FeCd13 [C2/m], +1.5% uniaxial strain along [010] | DFT-PBEsol (remark: doubtful) | net magnetic moment 0.14 μB per atom
YMnSi [P4/nmm] | DFT-PBE | net magnetic moment 0.61 μB per atom